First-principles data

r2SCAN on r2SCAN+rVV10 geometries predicts that a surface Cu atom (bonded to 9 Cu, and to N of the adsorbate; 0.3 Å above the adsorbate-free surface's top heavy atom) beside intact adsorbed trimethyl(pyrrolidino)silane on clean (111) surface of copper (adsorption density 0.67 nm⁻²) has a ground-state QTAIM charge of Cu of 0.14 e and a Bader charge on Cu in the core-hole state, including the charge of the hole of 0.63 e.